* hexagonal ordered W$_{0.75}$Mo$_{0.25}$Se$_{2}$ in P-6m2, +1% uniaxial strain along [11-20]: rev-vdW-DF2 calculated min. direct gap 1.210 eV